Simulation summary

LDA (VWN) run on CsRb2At3 (P-3m1), -0.5% biaxial strain in the (0001) plane finished: theoretical smallest direct gap = 2.769 eV
r2SCAN run on LiNaO4Te (No. 82), +2.4% strain along the [110] axis, no transverse cell relaxation finished: theoretical smallest direct gap = 3.716 eV